First-principles data

crystal	system	method	remark	¹⁷O QCC (C_Q) [MHz]
low-density a-InGaZnO4 (ρ = 5.24 g/cm³)	O atom (bonded to 1 In, 1 Ga and 1 Zn; to 2 In, 1 Ga and 1 Zn without the defect; 2.74 Å from the defect) at an O vacancy holding one H (charge +1; as H on metal; the missing O was bonded to 1 In, 2 Ga and 1 Zn; nearest metals Ga at 2.0 Å, Ga at 2.0 Å, Zn at 2.1 Å, In at 2.4 Å and Zn at 3.7 Å)	LAK on r2SCAN geometries	such values missed their lab check; a learned potential made the glass; the structure isn't a minimum in HSE06	4.24